Computed values

1. In₂GaP₂As (010) (Imm2), 6.2 Å film: DFT-PBE surface energy 0.6 J/m^2
2. rock-salt ScN (001), 4.5 Å film: PBE+D2 calculated smallest direct gap 0.516 eV [measured: bulk ScN (rock-salt, Fm-3m): smallest direct gap = 2.1 eV]
3. ordered PtS₀.₅Te₀.₅ (R3m), two-dimensional structure, 3 layers: optB88-vdW (remark: doubtful) WF 4.7 eV
4. theta-Al₂O₃ (100) (C2/m), 17.4 Å film: DFT (r2SCAN) surface energy 0.8 J/m^2 [measured: Al2O3 (phase not stated): mean surface energy = 0.905 J/m² (face)]